Computed values

r²SCAN ΔSCF on r²SCAN+rVV10 geometries gives a C atom (in C2H5OSb; bonded to 3 H and C) of the adsorbed product of the step O-Sb(OEt)2* + H → O-Sb(OEt)* + EtOH (earlier: Sb(OEt)3 binds at O-H and loses OEt as EtOH) on α-cristobalite SiO2(101) with 4.9 single silanols per nm² (coverage 0.61 per nm²) (remark: not checked against measurements; the product may have lower forms; less sure, as electrons probably drifted into a level that the hole pulls down) a core-level C 1s binding-energy shift (relative to C bonded to 3 H and C in gaseous Sb(OEt)3) of -0.49 eV and a final-state (screening) part of the C 1s shift (relative to C bonded to 3 H and C in gaseous Sb(OEt)3) of -0.75 eV.
DD-RSH-CAM predicts that Li incorporated on the B sublattice in c-boron nitride has a highest stable charge of 1 e and a lowest stable charge of -2 e.